DFT results

PBEsol gives CoCuGa3 (P3m1) (remark: doubtful: it includes the strain energy of another functional's geometry) a formation energy per atom of -0.22 eV/atom.
r2SCAN predicts that the (11-20) surface of Al2PAs (R3m) (9.9 Å film) has a calculated lowest direct bandgap of 1.470 eV.
PBE gives CdMg3Se2Te2 (Cmm2) a bulk modulus K of 39 GPa.
rVV10 predicts that the (10-10) NiAs-type vanadium phosphide surface (P63/mmc) (5.3 Å thick layer) has an E_vac − E_F of 5.02 eV.
rev-vdW-DF2 gives a sheet of SnSb2Te4 (R-3m) (1 layer) a cleaving energy of 0.36 J/m².
HSE06@PBE gives the (100) SnGeO4 surface (Cmmm) (12.9 Å thick layer) an electron affinity (EA) of 7.00 eV.
PBEsol predicts that the (11-20) AsP surface (R3m) (5.4 Å thick layer) has an ionization energy of 5.01 eV.
LDA gives the Pb-Bi compound PbBi (Fm-3m) (remark: doubtful) a density of states within about 0.2 eV of the Fermi energy of 0.703 states/eV per atom.